DFT results

| Compound | Case | Functional | Remark | Result |
|---|---|---|---|---|
| W native oxide, modeled as a-WO3 with 4.1 OH/nm² | reaction [C4H9O3P]H* + MoO2Cl2 → [C4H9O3P]MoO2Cl* + HCl at a full inhibitor layer of butylphosphonic acid (bound by BuPO3H2 + OH* → PC4H10O3* + H2O; 1.4 per nm²), less one molecule per cell,, 1.46 nm² periodic slab, gas held at 10 Pa | transition-state theory on optB88-vdW//r²SCAN+rVV10 | not checked against measurements; a lower path may exist; from a constrained structure, not a true saddle; one patch of a glass that a learned potential made; the products lie above the transition state; with estimated vibrations | Arrhenius activation energy of the reaction from the adsorbed state (400 °C) 0.66 eV; log10 of the rate constant of the reaction from the adsorbed state in s⁻¹ (400 °C) 8.3; log10 of the reaction probability per collision (400 °C) -4.2 |
| W (110), bare | isopropoxodimethylaluminium adsorbed on a full inhibitor layer of aniline (bound by aniline → C6H6N* + ½ H2; 2.7 per nm²), less one molecule per cell,, 1.48 nm² periodic slab, gas held at 10 Pa | transition-state theory on r²SCAN+rVV10 | not checked against measurements; with estimated vibrations | log10 of the equilibrium fractional coverage by the intact molecule, ignoring reactions (250 °C) 0.0 |
| non-crystalline InGaZnO4 with 6.9 surface OH groups per square nanometer | reaction O-H* + Hf(MeCp)2Me(OMe) → O-Hf(MeCp)2(OMe)* + CH4 (Hf(MeCp)2Me(OMe) = methoxo(methyl)bis(methylcyclopentadienyl)hafnium), 1.16 nm² periodic slab, gas held at 10 Pa | transition-state theory on ωB97M-V//r²SCAN+rVV10 | r2SCAN+rVV10 missed its lab check on sticking probabilities; one patch of a glass that a learned potential made; the slab has a lower form | log10 of the net rate per site in s⁻¹, ignoring competing reactions (150 °C) 4.1; log10 of the net rate per site in s⁻¹, ignoring competing reactions (250 °C) 3.6; log10 of the net rate per site in s⁻¹, ignoring competing reactions (350 °C) 2.3; log10 of the net rate per site in s⁻¹, ignoring competing reactions (450 °C) 1.2 |
| Si0.5Ge0.5(100)-(2×1), with one H on each dimer atom | reaction Si-H* + PH2(tBu) → Si-PH(tBu)* + H2 (PH2(tBu) = (tert-butyl)phosphine), 1.22 nm² cell, gas at 10 Pa | transition-state theory on r²SCAN+rVV10 | this method missed its lab check on sticking probabilities; one random arrangement of the alloy; with estimated vibrations | log10 of the net rate per site in s⁻¹, ignoring competing reactions (150 °C) -17.4; log10 of the net rate per site in s⁻¹, ignoring competing reactions (250 °C) -14.1; log10 of the net rate per site in s⁻¹, ignoring competing reactions (350 °C) -11.8; log10 of the net rate per site in s⁻¹, ignoring competing reactions (450 °C) -10.1 |
| Ru (0001), bare | reaction Ru(tmm)(CO)3 → C7H5O3Ru* + H* (by C-H scission; Ru(tmm)(CO)3 = tricarbonyl(trimethylenemethane)ruthenium) at a full inhibitor layer of p-toluidine (bound by toluidine → C7H8N* + ½ H2; 1.9 per nm²), 1.57 nm² periodic slab model | r²SCAN+rVV10 | the inhibitors move aside, over an unknown barrier | Bader charge of the reacting C atom at the transition state -0.37 e; Bader charge of the reacting H atom at the transition state -0.05 e |
| non-crystalline HfO2 with 6.7 surface OH groups per square nanometer | reaction O-H* + Hf(NO3)4 → O-Hf(NO3)3* + HNO3 at a full inhibitor layer of (dimethylamino)trimethylsilane (bound by SiMe3(NMe2) + H* → SiC3H9* + C2H7N; 2.5 per nm²), 1.19 nm² periodic slab model | optB88-vdW//r²SCAN+rVV10 | not checked against measurements; one patch of a glass that a learned potential made | reaction energy (from the separated reactants to the separated products) -0.80 eV |
| Mo (110), bare | reaction [C2H5S]* + Mo(CO)6 → [C2H5S]Mo(CO)5* + CO at a full inhibitor layer of ethanethiol (bound by EtSH → C2H5S* + ½ H2; 5.9 per nm²), less one molecule per cell,, 1.54 nm² periodic slab, gas held at 10 Pa | transition-state theory on rev-vdW-DF2//r²SCAN+rVV10 | not checked against measurements; from a constrained structure, not a true saddle; with estimated vibrations | log10 of the rate constant of the reaction from the adsorbed state in s⁻¹ (250 °C) -0.2; log10 of the reaction probability per collision (250 °C) -17.0 |
| clean β-Mo2N-type tetragonal W2N(001) | reaction HfCl4 → HfCl3* + Cl*, 1.46 nm² periodic slab, gas held at 10 Pa | transition-state theory on rev-vdW-DF2//r²SCAN+rVV10 | this method missed its lab check on sticking probabilities; its electronic state is in doubt; the slab has a lower form | Arrhenius activation energy of the reaction from the adsorbed state (250 °C) 0.83 eV; log10 of the rate constant of the reaction from the adsorbed state in s⁻¹ (250 °C) 5.2; log10 of the forward rate per site in s⁻¹, ignoring the reverse reaction (250 °C) 4.1 |
| product state of O-H* + CoCp2 → O-Co(C5H5)* + CpH on a-Al2O3 at 7.2 OH nm⁻² | reaction Co(C5H5)* + H2 → CoH(C5H5)* + H* (with that H on an atom that held the fragment), 1.11 nm² periodic slab, gas held at 10 Pa | transition-state theory on rev-vdW-DF2//r²SCAN+rVV10 | not checked against measurements; includes a rearrangement of the surface; one patch of a glass that a learned potential made; the precursor's own reaction is doubtful; the reference surface isn't in its lowest form; the slab has a lower form; with estimated vibrations | log10 of the rate constant of the reaction from the adsorbed state in s⁻¹ (250 °C) 9.1 |
| amorphous MoO3 with 4.1 OH per nm² (a model of molybdenum's native oxide) | reaction O-[C4H12NSi]* + Hf(NMe2)4 → O-Hf(NMe2)3* + [C4H12NSi]NMe2 (Hf(NMe2)4 = tetrakis(dimethylamido)hafnium) at a full inhibitor layer of bis(dimethylamino)dimethylsilane (bound by SiMe2(NMe2)2 + H* → SiC4H12N* + C2H7N; 2.0 per nm²), less one molecule per cell,, 1.46 nm² cell | HSE06-D3(BJ)//r²SCAN+rVV10 | not checked against measurements; its electronic state is in doubt; may be too low, as electrons probably enter the slab's coarsely sampled conduction band; one patch of a glass that a learned potential made | reaction energy (from the separated reactants to the adsorbed products) -1.09 eV |
| disordered RuO2 layer on Ru(0001), with 3.8 OH per nm² (a model of ruthenium's native oxide) | trichloro(cyclopentadienyl)hafnium adsorbed, 1.57 nm² cell | optB88-vdW//r²SCAN+rVV10 | not checked against measurements; a structure isn't fully relaxed; includes a change of the surface's moments; its electronic state is in doubt; one patch of a glass that a learned potential made | molecular adsorption energy (negative if bound) -1.89 eV |
| non-crystalline SiO2 with 4.1 surface OH groups per square nanometer | reaction C6H15Si* + H2O → C6H16OSi + H* at a full inhibitor layer of butyl(dimethylamino)dimethylsilane (bound by SiMe2(nBu)(NMe2) + H* → SiC6H15* + C2H7N; 2.1 per nm²), 1.45 nm² periodic slab model | r²SCAN+rVV10 | this method missed its lab check on layers' densities and losses; a higher saddle may lie on the way; one patch of a glass that a learned potential made; the slab has a lower form | activation barrier (from the adsorbed state) 1.45 eV; transition-state energy (relative to the separated reactants) 0.90 eV |
| TiN(111) whose next N layer is entirely O, with one O in three carrying H, and with the surface product of O-H* + MoF6 → O-MoF5* + HF | H2 adsorbed, 0.93 nm² periodic slab, gas held at 10 Pa | transition-state theory on r²SCAN+rVV10 | not checked against measurements | log10 of the equilibrium fractional coverage by the intact molecule, ignoring reactions (250 °C) -7.1 |
| a-Si3N4 slab terminated by NH2 (4.3 nm⁻²) and NH (4.3 nm⁻²) | reaction Si(NCO)4 → SiC4N4O4* (in which the surface's Si-N bond parts), 1.16 nm² periodic slab model | HSE06-D3(BJ)//r²SCAN+rVV10 | not checked against measurements; its edge-sharing tetrahedra may be unusually reactive; one patch of a glass that a learned potential made; the reference surface relaxed to a lower form; the slab has a lower form; the surface rearranged as it relaxed | reaction energy (from the separated reactants to the adsorbed products) -2.08 eV |
| w-CoO(0001) with a bridging OH density of 5.7 × 10¹⁴ cm⁻² (Co native oxide model) | reaction O-[C6H11]* + Hf(NMe2)4 → O-Hf(NMe2)3* + [C6H11]NMe2* (Hf(NMe2)4 = tetrakis(dimethylamido)hafnium) at a full inhibitor layer of 3-hexyne (bound by hexyne + H* → C6H11*; 2.8 per nm²), less one molecule per cell,, 1.40 nm² periodic slab model | r²SCAN+rVV10 | an unconfirmed saddle | reacting C-N distance at the transition state 1.48 Å; reacting Hf-O distance at the transition state 2.06 Å; reacting C-O distance at the transition state 1.95 Å; reacting Hf-N distance at the transition state 2.44 Å |
| Cu (111), bare | reaction C2H2N3* + H2O → triazole + OH* at a full inhibitor layer of 1,2,4-triazole (bound by triazole → C2H2N3* + ½ H2; 5.4 per nm²), 1.48 nm² periodic slab model | optB88-vdW//r²SCAN+rVV10 | r2SCAN+rVV10 missed its lab check on layers' densities and losses; from a constrained structure, not a true saddle; includes a rearrangement of the surface; other bonds change too | activation barrier (from the adsorbed state) 0.24 eV |
| bare Co(0001) | reaction Ru(tmm)(CO)3 → Ru(tmm)(CO)2* + CO* (Ru(tmm)(CO)3 = tricarbonyl(trimethylenemethane)ruthenium) at a full inhibitor layer of (dimethylamino)trimethylsilane (bound by SiMe3(NMe2) → SiC5H14N* + ½ H2; 2.0 per nm²), 1.47 nm² cell, gas at 10 Pa | transition-state theory on optB88-vdW//r²SCAN+rVV10 | not checked against measurements; from a constrained structure, not a true saddle; the inhibitors move aside, over an unknown barrier; the product can fall back, so it assumes a further step that takes 1 s; the top may be a constrained point on the way into the layer; with estimated vibrations | log10 of the net rate per site in s⁻¹, ignoring competing reactions (150 °C) 4.1; log10 of the net rate per site in s⁻¹, ignoring competing reactions (250 °C) 3.5; log10 of the net rate per site in s⁻¹, ignoring competing reactions (350 °C) 1.6 |
| bare cubic TaN(100), distorted | reaction [C5H4N]* + HfCl4 → Cl* + [C5H4N]HfCl3* at a full inhibitor layer of pyridine (bound by pyridine → C5H4N* + ½ H2; 5.2 per nm²), 1.54 nm² cell | rev-vdW-DF2//r²SCAN+rVV10 | not checked against measurements; from a constrained structure, not a true saddle; the ideal slab's distortion is peculiar to this cell; the reference layer relaxed to a lower form | transition-state energy (relative to the separated reactants) 3.88 eV |
| hexagonal La2O3(0001) surface with a hydroxyl density of 10.0 OH/nm² | reaction O-H* + Hf(NMe2)4 → O-Hf(NMe2)3* + HNMe2 (Hf(NMe2)4 = tetrakis(dimethylamido)hafnium) at a full inhibitor layer of aniline (bound by aniline + OH* → C6H6N* + H2O; 3.3 per nm²), 1.20 nm² periodic slab model | rev-vdW-DF2//r²SCAN+rVV10 | not checked against measurements; a higher saddle may lie on the way; an unconfirmed saddle; the slab has a lower form; the surface has many forms, and lower ones may exist | transition-state energy (relative to the separated reactants) 1.57 eV; activation barrier (from the adsorbed state) 2.23 eV; shift of the transition-state energy by the inhibitor (inhibited less uninhibited surface, each at its best site) 2.85 eV |
| Ge(100)-(2×1), with one H on each dimer atom | reaction MoO2Cl2 → MoO2Cl* + Cl*, 1.28 nm² cell | optB88-vdW//r²SCAN+rVV10 | not checked against measurements | reaction energy (from the separated reactants to the adsorbed products, with the surface annealed) -0.07 eV |